Computed values

ordered Ga₀.₇₅Al₀.₂₅P₀.₆₂₅As₀.₃₇₅ (#6), neutral interstitial P, relative to the pure elements, supercell of 32 atoms
functional: HSE06
remark: doubtful: it includes the strain energy of another functional's geometry
defect formation energy: 3.35 eV

ZrRh₆Ge₄ (#187), neutral vacant Rh site (5-fold site), relative to the pure elements, supercell of 33 atoms
functional: vdW-DF2
remark: doubtful: it includes the strain energy of another functional's geometry
defect formation energy: 0.02 eV

Hf₂Zr₂TaSe₁₀ (#164), neutral interstitial Hf, relative to the pure elements, supercell of 45 atoms
functional: r2SCAN+D3(BJ)
defect formation energy: -0.62 eV

Cs₃H₂Br (#164), neutral vacant Cs site (next to 6 H), relative to the pure elements, supercell of 24 atoms
functional: r2SCAN
defect formation energy: 3.19 eV

Ti₆NiBi₂ (#157), neutral O in an interstitial position, relative to the pure elements, supercell of 27 atoms
functional: PBEsol
defect formation energy: -4.07 eV

ordered CaAuP₀.₅Sb₀.₅ (#156), neutral vacant Ca site (site 2 of 2), relative to the pure elements, supercell of 24 atoms
functional: PET-MAD-S 1.6 (machine-learned potential)
defect formation energy: 3.04 eV

ordered InP₀.₂As₀.₂Sb₀.₆ (#44), neutral vacant Sb site (site 1 of 3), relative to the pure elements, supercell of 30 atoms
functional: r2SCAN
defect formation energy: 2.50 eV

ZnTe2V2O10 (P-1), neutral Te vacancy, 30-atom cell, from the pure elements
functional: PBEsol
defect formation energy: 5.75 eV

Sc₆RuP₂ (#157), neutral Ru-on-P antisite defect, relative to the pure elements, supercell of 27 atoms
functional: BEEF-vdW
remark: doubtful: it includes the strain energy of another functional's geometry
defect formation energy: 2.07 eV

Y₂MnS₄ (#36), neutral vacant S site (site 3 of 4), relative to the pure elements, supercell of 28 atoms
functional: r2SCAN
remark: not the ground state
defect formation energy: 4.63 eV

LaNiGa (#194), neutral vacant Ni site, relative to the pure elements, supercell of 24 atoms
functional: HSE06
remark: doubtful: it includes the strain energy of another functional's geometry
defect formation energy: 1.18 eV

In₂Ga₄AlSb₇ (#44), neutral Al-on-In antisite defect, relative to the pure elements, supercell of 28 atoms
functional: HSE06
remark: doubtful: it includes the strain energy of another functional's geometry
defect formation energy: -0.17 eV

Sc₂Ir₃Sn₂ (#160), neutral vacant Ir site (site 3 of 3), relative to the pure elements, supercell of 28 atoms
functional: SOGGA
remark: doubtful: it includes the strain energy of another functional's geometry
defect formation energy: 1.10 eV

Sc₈RuCu₂ (#2), neutral interstitial Sc, relative to the pure elements, supercell of 33 atoms
functional: PBEsol
defect formation energy: 2.59 eV

Ga3BNP3 (Amm2), neutral N vacancy, 48-atom cell, from the pure elements
functional: r2SCAN
defect formation energy: 2.37 eV

IrInO4 (P2/c), neutral In vacancy, 24-atom cell, from the pure elements
functional: vdW-DF2
remark: doubtful: it includes the strain energy of another functional's geometry
defect formation energy: 4.38 eV

Ta₅Ru₆Ni (#71), neutral Ni-on-Ru antisite defect (next to 1 Ni, 5 Ru and 7 Ta), relative to the pure elements, supercell of 24 atoms
functional: r2SCAN
defect formation energy: 0.64 eV

HfPdGe (#186), neutral vacant Hf site, relative to the pure elements, supercell of 36 atoms
functional: PET-OMat-S (machine-learned potential)
defect formation energy: 2.60 eV

TiRh₅As (#123), neutral Rh-on-Ti antisite defect, relative to the pure elements, supercell of 28 atoms
functional: vdW-DF3-opt2
remark: doubtful: it includes the strain energy of another functional's geometry
defect formation energy: 3.10 eV

PtNi4 (I4/m), neutral Ni vacancy, 30-atom cell, Ni-rich
functional: SOGGA11
remark: doubtful: it includes the strain energy of another functional's geometry
defect formation energy: 0.91 eV

NbCuIn2 (P4/mmm), neutral Nb vacancy, 32-atom cell, from the pure elements
functional: r2SCAN
defect formation energy: 0.34 eV

Y₆As₅Bi (#12), neutral H in an interstitial position, relative to the pure elements, supercell of 36 atoms
functional: MACE-MPA-0 (machine-learned potential)
defect formation energy: 0.66 eV

BaSrNCl (#160), neutral vacant Ba site, relative to the pure elements, supercell of 28 atoms
functional: HSE06
defect formation energy: 3.79 eV

TiSnPtS₆ (#8), neutral interstitial Pt, relative to the pure elements, supercell of 27 atoms
functional: LDA
remark: doubtful: it includes the strain energy of another functional's geometry
defect formation energy: 0.45 eV